Computed values

Q: What does r2SCAN+rVV10 give for Ca4BiBr5 in C2/m?
A: The density is 3.87 g/cm³ and the energy above competing phases is 29 meV/atom.

Task: estimate the r2SCAN meta-GGA result for rhombohedral Cr2S3 in R-3.
Answer: density 3.86 g/cm³, energy above competing phases -52 meV/atom and cohesive energy 4.21 eV/atom
Measurements on Cr2S3 (R-3) find a density of 3.77 g/cm³ (rhombohedral). Measurements on Cr2S3 (phase not stated) find a cohesive energy of 4.05 eV per atom (heats of formation).

Task: estimate the r2SCAN meta-GGA result for BNb in I41/amd.
Answer: density 7.54 g/cm³, energy above competing phases 22 meV/atom, cohesive energy 7.14 eV/atom and states at Fermi level 0.27 per eV per atom
When BNb (δ, orthorhombic, Cmcm) is measured, the density is 7.57 g/cm³ (theoretical density).

Q: What does r2SCAN+rVV10 give for PbRbTe3Tl in Cmcm?
A: The density is 6.51 g/cm³ and the cohesive energy is 2.88 eV/atom.

Q: What does r2SCAN+rVV10 give for columbite-type O2Sn?
A: The density is 7.08 g/cm³, the energy above competing phases is 14 meV/atom and the cohesive energy is 4.99 eV/atom.
As measured, O2Sn (P42/mnm) has a cohesive energy of 1381.1 kJ/mol (standard enthalpy of atomisation at 298 K). As measured, O2Sn (tetragonal, P42/mnm) has a density of 6.9 g/cm³.

Task: estimate the r2SCAN meta-GGA result for AlAuMg in F-43m.
Answer: density 6.95 g/cm³, energy above competing phases 65 meV/atom, cohesive energy 3.36 eV/atom and states at Fermi level 0.38 per eV per atom

Q: What does r2SCAN meta-GGA give for FeInO3 in R3m?
A: The density is 6.18 g/cm³, the energy above competing phases is 24 meV/atom and the cohesive energy is 4.86 eV/atom.

Q: What does r2SCAN meta-GGA give for Ta4Nb2FeNi2 in I4/mcm?
A: The density is 12.93 g/cm³, the energy above competing phases is 33 meV/atom, the cohesive energy is 6.66 eV/atom and the states at Fermi level is 0.89 per eV per atom.

Task: estimate the r2SCAN+U result for CuMnO3 in P-1.
Answer: density 5.71 g/cm³ and energy above competing phases 7 meV/atom

Task: estimate the r2SCAN+rVV10 result for Cl3ISc in C2/m.
Answer: density 2.75 g/cm³, energy above competing phases 53 meV/atom and cohesive energy 3.88 eV/atom

Q: What does r2SCAN meta-GGA give for As3CdCsMn3 in P2221?
A: The density is 5.27 g/cm³, the energy above competing phases is 17 meV/atom and the cohesive energy is 3.02 eV/atom.

Task: estimate the r2SCAN+rVV10 result for nickeline (AsNi).
Answer: density 7.95 g/cm³, energy above competing phases 6 meV/atom, cohesive energy 4.30 eV/atom and states at Fermi level 0.46 per eV per atom
Experimentally, it has a density of 8 g/cm³ (niccolite).

Q: What does r2SCANh give for MgCd in Pmma?
A: The density is 5.43 g/cm³.

Task: estimate the r2SCAN+rVV10 result for CuB9N9I in P3.
Answer: density 3.10 g/cm³, energy above competing phases 19 meV/atom and cohesive energy 6.54 eV/atom

Q: What does r2SCAN meta-GGA give for Ge2Pd2Tm in I4/mmm?
A: The density is 9.80 g/cm³, the energy above competing phases is 17 meV/atom and the states at Fermi level is 0.47 per eV per atom.

Task: estimate the DFT (PBE) result for cubic ClNaO3.
Answer: density 2.34 g/cm³, energy above competing phases 78 meV/atom and cohesive energy 3.04 eV/atom
Experimentally, it has a density of 2.49 g/cm³ (cubic, single crystal, 298 K).

Q: What does r2SCAN meta-GGA give for Ba3O5Si in I4/mcm?
A: The density is 5.75 g/cm³, the energy above competing phases is -5 meV/atom and the cohesive energy is 5.93 eV/atom.

Q: What does r2SCAN meta-GGA give for CGaTaTi in R3m?
A: The density is 9.34 g/cm³, the cohesive energy is 6.52 eV/atom and the states at Fermi level is 0.30 per eV per atom.

Q: What does r2SCAN+rVV10 give for Cr3O16Se9Si11 in C2/m?
A: The density is 3.46 g/cm³, the energy above competing phases is 35 meV/atom and the cohesive energy is 5.54 eV/atom.

Task: estimate the r2SCAN meta-GGA result for Ba2Nb3O9Ti2 in P4/mmm.
Answer: density 6.35 g/cm³, energy above competing phases 59 meV/atom, cohesive energy 6.56 eV/atom and states at Fermi level 0.30 per eV per atom

Task: estimate the DFT (PBE) result for BrF2Na in R-3m.
Answer: density 3.02 g/cm³, energy above competing phases 19 meV/atom and cohesive energy 2.88 eV/atom

Q: What does DFT (PBE) give for B1 BiY?
A: The density is 7.79 g/cm³, the energy above competing phases is -229 meV/atom, the cohesive energy is 4.28 eV/atom and the states at Fermi level is 0.15 per eV per atom.

Task: estimate the DFT (PBE) result for LiEuP in P63/mmc.
Answer: density 5.16 g/cm³, energy above competing phases -35 meV/atom, cohesive energy 3.38 eV/atom and states at Fermi level 0.33 per eV per atom

Task: estimate the r2SCAN meta-GGA result for MoP in Pnma.
Answer: density 7.26 g/cm³, energy above competing phases 99 meV/atom, cohesive energy 5.12 eV/atom and states at Fermi level 0.47 per eV per atom
In experiments on MoP (hexagonal, P-6m2), the density is 7.34 g/cm³ (298 K).